r2SCAN+rVV10 predicts that calcium pyroantimonate [Fd-3m, cubic] has a shear modulus μ of 106 GPa and a Young modulus of 262 GPa.
r2SCAN meta-GGA gives CrB-type NbB [Cmcm] a r2SCAN square-wire resistivity ρ (w = 8 nm, T = 300 K, any SOC correction included) of 23.8 uOhm cm, a Drude relaxation time at 300 K (r2SCAN, with any spin-orbit correction) of 21.1 fs, a Ziman resistivity ρ_e-ph at T = 77 K (r²SCAN plus SOC correction, if any) of 0.62 uOhm cm, a r²SCAN intraband plasma frequency with spin-orbit coupling correction, if any of 4.90 eV, a d ln ρ_e-ph/dT at T = 300 K (r2SCAN, SOC-corrected where applicable) of 0.455 % per K and a ρ_max/ρ_min over crystal directions of 1.53.
r2SCAN+U gives the (1 0 0) facet of Mn5O8 [C2/m, monoclinic] a VBM depth below vacuum of 4.75 eV.
r2SCAN meta-GGA gives ZrTiInN [P6_3mc, hexagonal] a formation energy of -1.19 eV atom⁻¹.
HSE06 hybrid DFT predicts that K2Ca(CO3)2 [R-3m, rhombohedral] has a calculated energy band gap of 6.40 eV.
r2SCAN meta-GGA predicts that orthorhombic Y3Ge5 has an electrical resistivity at 300 K of 122.9 uOhm cm.
r2SCAN meta-GGA predicts that Gd3FeO6 [Cmc2_1, orthorhombic] has a cell volume per atom of 13.9 Å3/atom.
G0W0@r2SCAN (with r2SCAN's spin-orbit coupling added) gives diindium triselenide [P-3m1, trigonal] a calculated spin-orbit-corrected G0W0 minimum direct gap of 1.30 eV and a calculated G0W0+SOC direct–fundamental gap difference of 0.51 eV.
r2SCAN meta-GGA predicts that CdBeS2 [I-42d] has an electronic dielectric permittivity ε_el (r2SCAN meta-GGA) of 5.37.
r2SCAN, for the best-conducting or the mean polarisation gives ScHf3N4 [Pm-3m, cubic] a lowest plasmon energy for the most conductive or the average polarisation of 2.99 eV.
phonons alone in r2SCAN, at 300 K predicts that CaNiBN [P4/nmm, tetragonal] has an electron MFP at 300 K (r²SCAN, incl. SOC correction if any) of 10.6 nm and a ρ_ph(300 K) of 47.44 uOhm cm.
r2SCAN+rVV10 predicts that Na2Bi4O7 [P-1, triclinic] has a bulk modulus B_0 of 26 GPa.
r2SCAN meta-GGA predicts that BaAs2O6 [P-31m] has a cell volume per atom of 13.6 Å3/atom.
strained cells' stresses (r2SCAN) predicts that HgIn4P4S [I-4, tetragonal] (temperature: 900, bands: hse06, carriers: holes, doping: 19) has a P-wave modulus (AMSET input) of 104 GPa.
r2SCAN meta-GGA gives Fe2IrSi [F-43m, cubic] a net magnetic moment μ of 1.29 μ_B/atom.
r2SCAN meta-GGA gives the (2 0 -1) facet of In2HfS3 [P2_1/m, monoclinic] a surface energy σ of 0.11 J/m².